DFT results

1. hexagonal antiperovskite Ba₃BiN: Boltzmann equation in r2SCAN share of the lattice thermal conductivity that is tunnelling between modes at 300 K by the Boltzmann equation in r2SCAN 9.67 %, ratio of the best direction's lattice thermal conductivity to the worst's at 300 K by the Boltzmann equation in r2SCAN 3.31, lattice thermal conductivity in its worst direction at 300 K by the Boltzmann equation in r2SCAN 0.71 W/(m K), mean width of the phonons, as a share of their frequency, at 300 K by the Boltzmann equation in r2SCAN 5.05 %, mean lattice thermal conductivity at 300 K by the Boltzmann equation in r2SCAN 1.26 W/(m K)
2. Al₃O₆Y (C2/c): Boltzmann equation in r2SCAN share of the lattice thermal conductivity that is tunnelling between modes at 300 K by the Boltzmann equation in r2SCAN 7.96 %, ratio of the lattice thermal conductivity in r2SCAN at 300 K in the best direction to that in the worst 1.34, lattice thermal conductivity in r2SCAN at 300 K in the worst direction 7.39 W/(m K), mean width of the phonons, as a share of their frequency, in r2SCAN at 300 K 1.5 %, mean lattice thermal conductivity at 300 K by the Boltzmann equation in r2SCAN 8.30 W/(m K)
3. AuLuS₂ (P6₃/mmc): Boltzmann equation in r2SCAN share of the lattice thermal conductivity that is tunnelling between modes at 300 K by the Boltzmann equation in r2SCAN 1.39 %, ratio of the best direction's lattice thermal conductivity to the worst's at 300 K by the Boltzmann equation in r2SCAN 1.68, lattice thermal conductivity in its worst direction at 300 K by the Boltzmann equation in r2SCAN 5.15 W/(m K), mean width of the phonons, as a share of their frequency, at 300 K by the Boltzmann equation in r2SCAN 1.28 %, mean lattice thermal conductivity in r2SCAN at 300 K 6.3 W/(m K)
4. O₄TaV (I4₁md): Boltzmann equation in r2SCAN share of the lattice thermal conductivity that is tunnelling between modes at 300 K by the Boltzmann equation in r2SCAN 4.95 %, mean width of the phonons, as a share of their frequency, in r2SCAN at 300 K 1.8 %